Calculated properties

At the HSE06+D3(BJ) level, SiSTe (No. 166) (+1.5% biaxial strain in the (0001) plane) shows a D(E) averaged from about 0.2 eV below to about 0.2 eV above E_F of 0.247 states/eV per atom.

At the PBEsol level, HfRuNiAl (F-43m) shows a D(E) averaged from about 0.2 eV below to about 0.2 eV above E_F of 0.638 states/eV per atom, a mean Fermi speed of 4.083 10⁵ m/s, a G_H of 54.45 GPa, a Young's modulus E in the Hill approximation of 149.3 GPa, a single-crystal elastic constant C11 of 225.6 GPa and a single-crystal elastic constant C12 of 175.6 GPa.

At the r2SCAN level, YScAs (P4/nmm) shows a D(E) averaged from about 0.2 eV below to about 0.2 eV above E_F of 0.733 states/eV per atom, a free-carrier plasma energy averaged over all directions of 2.943 eV, an ab-plane unscreened plasma frequency of 3.495 eV, an ω_p ∥ c of 1.247 eV, a ⟨ρλ⟩ (orientational average) of 18.81 10⁻¹⁶ Ω m² and an ab-plane ρ × λ of 13.49 10⁻¹⁶ Ω m².

At the r2SCAN+SOC level, Al2La2Ca (No. 65) shows a D(E) averaged from about 0.2 eV below to about 0.2 eV above E_F of 1.218 states/eV per atom.

At the HSE06 level, NbCoNiAl (F-43m) (+2% uniaxial strain along [111]) shows a D(E) averaged from about 0.2 eV below to about 0.2 eV above E_F of 0.397 states/eV per atom, a spin polarisation near the Fermi level of -5.23 % and a largest local spin magnetic moment μ_spin of 1.817 Bohr magnetons.

According to HSE06, Ga2Fe2YC (No. 123) has a D(E) averaged from about 0.2 eV below to about 0.2 eV above E_F of 0.272 states/eV per atom, a G_H of 119.5 GPa, a Young's modulus E in the Hill approximation of 289.4 GPa, a single-crystal elastic constant C11 of 359.2 GPa, a single-crystal elastic constant C12 of 124.0 GPa and a single-crystal elastic constant C13 of 84.08 GPa.

According to r2SCAN+D3(BJ)-ATM+SOC, Mo6B3C (No. 38) (-1.5% biaxial strain in the (001) plane) has a D(E) averaged from about 0.2 eV below to about 0.2 eV above E_F of 0.481 states/eV per atom, an E_strain of 6.286 meV/atom and an average of the two in-plane principal stresses (tension taken as positive) of -5.841 GPa.

At the SCAN level, In2NAs (No. 115) (-2.4% biaxial strain in the (001) plane, other dimensions held) shows a D(E) averaged from about 0.2 eV below to about 0.2 eV above E_F of 0.173 states/eV per atom and a mean Fermi speed of 3.006 10⁵ m/s.

According to PBEsol, BaAu2BAs (I4mm) (on the lattice of BaIr2BAs) has a D(E) averaged from about 0.2 eV below to about 0.2 eV above E_F of 0.506 states/eV per atom, a free-carrier plasma energy averaged over all directions of 4.129 eV, an ab-plane unscreened plasma frequency of 4.377 eV, an ω_p ∥ c of 3.582 eV, a ⟨ρλ⟩ (orientational average) of 14.51 10⁻¹⁶ Ω m² and an ab-plane ρ × λ of 12.96 10⁻¹⁶ Ω m².

At the LDA level, PdAl (Pmmn) shows a D(E) averaged from about 0.2 eV below to about 0.2 eV above E_F of 0.482 states/eV per atom and a mean Fermi speed of 6.359 10⁵ m/s.

At the r2SCAN level, LaCoP (I41md) (on the lattice of LaRhP) shows a D(E) averaged from about 0.2 eV below to about 0.2 eV above E_F of 0.300 states/eV per atom, a spin polarisation near the Fermi level of -19.20 % and a largest local spin magnetic moment μ_spin of 1.485 Bohr magnetons.

At the r2SCAN+SOC level, TiZrV2Si2 (I4mm) shows a D(E) averaged from about 0.2 eV below to about 0.2 eV above E_F of 0.516 states/eV per atom.